{"compound": "W3Mo3Pt2", "space_group": "P-4m2", "method": "EAM (force field)", "lowest ω_opt(Γ) (< 0 if imaginary) [cm-1]": 63.55}
{"compound": "C8H8Cl4", "space_group": "P21/c, No. 14", "method": "rVV10", "volume [Å³/atom]": 12}
{"compound": "In4CuAg", "space_group": "C2/m, No. 12", "method": "DFT-r2SCAN", "volume [Å³/atom]": 21}
{"compound": "LuKTe2", "space_group": "P63/mmc, No. 194", "method": "DFT-r2SCAN", "C13 [GPa]": 17.06, "C33 [GPa]": 53.94, "C44 [GPa]": 18.34, "Poisson's ratio (Hill)": 0.241, "longitudinal sound speed in the polycrystalline material [km s⁻¹]": 3.193, "polycrystalline shear wave velocity [km s⁻¹]": 1.864}
{"compound": "PdCaF5", "space_group": "Immm, No. 71", "method": "DFT-r2SCAN", "volume [Å³/atom]": 16}
{"compound": "ZnLi2GeO4", "space_group": "I-42m, No. 121", "method": "DFT-HSE06", "volume [Å³/atom]": 11}
{"compound": "NbNa3S2Se2", "space_group": "Cmm2, No. 35", "method": "LDA+SOC", "calculated band-gap energy [eV]": 2.4}
{"compound": "AlMnNb", "space_group": "P63/mmc, No. 194", "system": "ferromagnetically ordered", "method": "DFT-PBEsol", "ΔEf [eV per atom]": -0.2}
{"compound": "SnNiCu", "space_group": "P-62m, No. 189", "method": "DFT-r2SCAN", "ΔEf [eV per atom]": 0.1}
{"compound": "Sc2Ir3PdSi4", "space_group": "P-4m2", "system": "on the lattice of La2Ir3PdSi4", "method": "DFT-HSE06", "DOS near EF (about ±0.2 eV) [states/eV per atom]": 0.387}
{"compound": "Cu3Pt4", "space_group": "R3, No. 146", "system": "uniaxially strained by -1% along [1-100]", "method": "PET-MAD-S 1.6 (machine-learned potential)", "ΔE vs. the undeformed cell [meV per atom]": 0.684, "σ (uniaxial, tension positive) [GPa]": -1.557}
{"compound": "Na2KCl3", "space_group": "P-3m1, No. 164", "method": "PET-OMAD-S (machine-learned potential)", "volume [Å³/atom]": 25}